{"formula": "PtS6SnTi", "sg": "R3, #146", "xc": "r2SCAN+D3(BJ)", "electron effective mass m* [m₀]": 1.22}
{"formula": "LiNa2Sb", "sg": "P6_3/mmc, #194", "xc": "vdW-DF-cx", "electron effective mass m* [m₀]": 0.12}
{"formula": "La2O6PbSn", "sg": "R3, #146", "xc": "r2SCAN", "electron effective mass m* [m₀]": 1.48}
{"formula": "CdPb4S2Se3", "sg": "Imm2", "xc": "PBEsol", "electron effective mass m* [m₀]": 0.67}
{"formula": "Cs2MgI3Cl", "sg": "Immm", "xc": "PBEsol", "electron effective mass m* [m₀]": 0.41}
{"formula": "AlO3Si", "sg": "P-31m, #162", "xc": "r2SCAN", "electron effective mass m* [m₀]": 1.12}
{"formula": "ordered Sn0.25Ge0.75S0.25Se0.75", "sg": "R3m, #160", "xc": "r2SCAN", "remark": "doubtful: it relaxed to a cell whose proportions differ from the given one's by over 8%", "electron effective mass m* [m₀]": 0.26}
{"formula": "CdGeNa2S3Se", "sg": "Cm, #8", "xc": "LDA", "electron effective mass m* [m₀]": 0.46}
{"formula": "Ga4SiGe3P4", "sg": "Cm", "xc": "PBEsol", "remark": "doubtful", "electron effective mass m* [m₀]": 0.19}
{"formula": "Al3N8Sc4Y", "sg": "R3m, #160", "xc": "r2SCAN", "electron effective mass m* [m₀]": 0.36}
{"formula": "InS3Sn", "sg": "P-31m, #162", "xc": "r2SCAN+D3(BJ)", "electron effective mass m* [m₀]": 0.18}
{"formula": "ordered K0.5Li0.5GaS2", "sg": "I-4, #82", "xc": "r2SCAN", "electron effective mass m* [m₀]": 0.37}
{"formula": "Ca4GeTe5", "sg": "I4/mmm, #139", "xc": "r2SCAN", "electron effective mass m* [m₀]": 0.15}
{"formula": "AgPdPtS3", "sg": "C2/m, #12", "xc": "r2SCAN", "remark": "doubtful", "electron effective mass m* [m₀]": 0.27}
{"formula": "AuCl2K", "sg": "P6_3/mmc, #194", "xc": "r2SCAN", "electron effective mass m* [m₀]": 0.70}
{"formula": "MgCd2Zn3S6", "sg": "Pmm2", "xc": "r2SCAN", "electron effective mass m* [m₀]": 0.20}